PBEsol predicts that Zn2Ni12CuAg in Cmmm (-0.75% biaxial strain in the (001) plane) has a longest Ni bond length in the first coordination shell of 2.621 Å and a (001) out-of-plane strain of 0.675 %.
HSE06 predicts that CdRb4As2 in #166 has a theoretical electronic band gap of 1.06 eV.
SCAN predicts that IrRbS2 in #194 has an orientationally averaged effective hole mass (harmonic average) of 0.871 mₑ.
r²SCAN gives Zr4NiSi4 in C2/m a mean density of states in a window of roughly ±0.2 eV centred on EF of 0.531 states/eV per atom.
LAK gives AuCaSb in #186 ((10-10) biaxial strain, ε = +2.4%) a mean density of states in a window of roughly ±0.2 eV centred on EF of 0.050 states/eV per atom.
PBEsol gives Cr4NiGaS8 in F-43m a formation energy of -0.71 eV atom⁻¹.
PET-OMat-S (machine-learned potential) predicts that SrPtBr6 in R-3 has a c44 of 10.31 GPa, a Hill-averaged Poisson ratio of 0.312, a polycrystalline longitudinal elastic wave velocity vl of 2.388 km s⁻¹, a transverse wave speed cT in a polycrystalline solid of 1.248 km s⁻¹ and a Debye temperature ΘD from the average sound velocity of 130.7 K.
HSE06 gives a 2D form of Ti2ZrHfSe8 (uniaxial strain of -0.5% in the sheet plane, transverse to the shortest primitive vector) an in-plane lateral strain of 0.102 %.
PBEsol predicts that Pt2ReSSe5 in #156 (remark: doubtful: it includes the strain energy of another functional's geometry) has a formation energy of -0.21 eV atom⁻¹.
HSE06 gives GeHfO3 in #221 an average volume per atom of 13.5 Å³ per atom.
rev-vdW-DF2 predicts that Pt2TiSe3Te3 in #157 ((0001) biaxial strain, ε = +1.2%) has an average volume per atom of 24.0 Å³ per atom.
r²SCAN gives Ta3ReS6Se2 in Imm2 (-1.5% biaxial strain in the (010) plane) a mean density of states in a window of roughly ±0.4 eV centred on EF of 0.329 states/eV per atom.